With HSE06, we obtain for the neutral V_Cl defect in FrKCl₂ (R3̄m, #166) (28-site supercell, all Δμ = 0 relative to the elemental phases) (remark: doubtful: it includes the strain energy of another functional's geometry) an energy of formation of 4.5 eV.
Calculations on a neutral O vacancy in Pb3TeO4I2 (C2) (30-atom cell, from the pure elements) with HSE06 (remark: doubtful: it includes the strain energy of another functional's geometry) yield an energy of formation of 2.9 eV.
With PBEsol, we obtain for the neutral V_La defect (site 1 of 3) in La₅Si₂Sb (Fmmm, #69) (32-site supercell, all Δμ = 0 relative to the elemental phases) an energy of formation of 0.9 eV.
Calculations on the neutral V_Te defect (next to 2 Cd and 2 Mg) in Mg₂Cd₃Se₂Te₃ (Imm2, #44) (30-site supercell, all Δμ = 0 relative to the elemental phases) with AM05 (remark: doubtful: it includes the strain energy of another functional's geometry) yield an energy of formation of 3.0 eV.
Calculations on the neutral V_Al defect (site 3 of 3) in SrAl₁₂ (I4/mmm, #139) (52-atom host supercell, Al-rich regime) with HSE06 (remark: doubtful: it includes the strain energy of another functional's geometry) yield an energy of formation of 0.4 eV.
With r2SCAN, we obtain for a neutral Co vacancy (11-fold site) in CaCo6Sb4 (P-6m2) (33-atom cell, from the pure elements) an energy of formation of 0.3 eV.
With MACE-MPA-0 (machine-learned potential), we obtain for the neutral V_O defect (next to 1 Se) in CaH₄SeO₆ (C2/c, #15) (24-site supercell, all Δμ = 0 relative to the elemental phases) an energy of formation of 1.2 eV.
Calculations on the neutral V_Fe defect in ScRuFe₂C (P4/mmm, #123) (30-site supercell, all Δμ = 0 relative to the elemental phases) with HSE06 (remark: doubtful: it includes the strain energy of another functional's geometry) yield an energy of formation of 0.9 eV.
Calculations on a neutral Co-on-Rh antisite in RhCo2Al3 (P4/mmm) (24-atom cell, from the pure elements) with SevenNet-0 (machine-learned potential) yield an energy of formation of 1.1 eV.
Calculations on the neutral v_S defect (site 2 of 3) in MoVS₃Se (Pmm2, #25) (24-site supercell, all Δμ = 0 relative to the elemental phases) with LDA (remark: doubtful: it includes the strain energy of another functional's geometry) yield an energy of formation of 2.7 eV.
Calculations on the neutral V_Fe defect in Ta₃Fe (Pm3̄n, #223) (32-atom host supercell, Fe-rich regime) with r2SCAN yield an energy of formation of 3.3 eV.
Calculations on the neutral V_Ba defect in BaAg₂GaGe (P4/nmm, #129) (30-site supercell, all Δμ = 0 relative to the elemental phases) with PET-OMat-S (machine-learned potential) yield an energy of formation of 3.0 eV.
With PET-OMat-S (machine-learned potential), we obtain for the neutral V_Be defect in BeCdSn₂As₄ (I4̄2m, #121) (32-site supercell, all Δμ = 0 relative to the elemental phases) an energy of formation of 1.7 eV.
With HSE06, we obtain for a neutral Hf vacancy in HfCo2P2 (P-3m1) (30-atom cell, from the pure elements) (remark: doubtful: it includes the strain energy of another functional's geometry) an energy of formation of 3.9 eV.
With PBEsol, we obtain for a neutral Al vacancy (site 4 of 5) in ZnGa3Al12 (P4/mmm) (32-atom cell, from the pure elements) (remark: doubtful) an energy of formation of 0.3 eV.
With r2SCAN, we obtain for the neutral V_Te defect (next to 4 Zn) in MgZn₃SeTe₃ (Cm, #8) (32-site supercell, all Δμ = 0 relative to the elemental phases) (remark: doubtful: it includes the strain energy of another functional's geometry) an energy of formation of 3.6 eV.
With PET-MAD-S 1.6 (machine-learned potential), we obtain for the neutral Cuᵢ defect in Zr₃NiCu₂Al₃ (P31m, #157) (27-site supercell, all Δμ = 0 relative to the elemental phases) an energy of formation of 2.5 eV.
Calculations on a neutral Ta-on-W antisite (site 2 of 3) in Ta3W2Mo (Cmmm) (36-atom cell, from the pure elements) with PET-OMat-S (machine-learned potential) yield an energy of formation of 0.3 eV.
Calculations on a neutral Si interstitial in SiP (P-3m1) (36-atom cell, P-rich) with PET-OMat-S+D3(BJ) (machine-learned potential) yield an energy of formation of 2.5 eV.
With PBEsol, we obtain for the neutral V_Ag defect in RuAg₂Zn₅ (Fmmm, #69) (32-site supercell, all Δμ = 0 relative to the elemental phases) an energy of formation of 0.6 eV.
Calculations on the neutral V_Ti defect in Sr₃ScTi₂O₉ (P3̄m1, #164) (30-site supercell, all Δμ = 0 relative to the elemental phases) with PBEsol yield an energy of formation of 16.7 eV.
With PET-MAD-S 1.6 (machine-learned potential), we obtain for the neutral V_Au defect (site 3 of 7) in Pd₃Au₁₃ (Amm2, #38) (32-atom host supercell, Pd-rich regime) an energy of formation of 0.8 eV.
With r2SCAN, we obtain for the neutral Ptᵢ defect in Pt₃Ag₃Te₈ (R3̄m, #166) (28-site supercell, all Δμ = 0 relative to the elemental phases) an energy of formation of -0.2 eV.
With PET-OMat-S (machine-learned potential), we obtain for the neutral Nᵢ defect in PtPd₅ (C2/m, #12) (36-atom host supercell, Pt-rich regime) an energy of formation of 1.3 eV.